First-principles data

When tetragonal Pb2TiSnO6 (P4/mmm, tetragonal) (at the lattice parameters of Ca2TiSnO6) is calculated with DFT (PBEsol) (remark: doubtful), the electron effective mass is 0.68 m_e.

We ran PBE+D3 on trigonal Al3AsSb2 (P3m1, trigonal) (-2% isotropic strain within the (10-10) plane) and found that its electron effective mass is 0.12 m_e.